We ran r²SCAN on F1 La1 Mn1 Si1 (space group P4/mmm, no. 123) and found that its volume is 18 Å^3/atom.
When Cl6 Mn1 Mo2 (space group P4_2/mmc, no. 131) is calculated with r2SCAN+U, the max. atomic moment is 4.46 μB, the volume magnetization μ0M is 0.00 T and the energy advantage of parallel spin alignment over the best alternative arrangement is -317 meV per magnetic atom.